Calculated properties

hydrogenated amorphous silicon, with 10% H (modelled as H12Si108), reaction Si-H + HBr → Si-Br + H2 of one molecule with one Si-H bond, at one 1.49 Å bond picked for a low transition state, with the attacked Si bonded to H at 1.49, Si at 2.32, Si at 2.32 and Si at 2.35 Å, and the leaving H to 1 Si
functional: transition-state theory on r2SCAN+rVV10
remark: not checked against measurements; a learned potential made the glass; other bonds change too; some cells of the glass have a lower form; the highest of 3 saddles; a higher saddle may lie on the way; no tunnelling or back reaction
log10 of the rate per bond in s⁻¹ (in equilibrium with the gas at 1 bar, 400 °C): 4.7
log10 of the rate per bond in s⁻¹ (in equilibrium with the gas at 1 bar, 900 °C): 5.1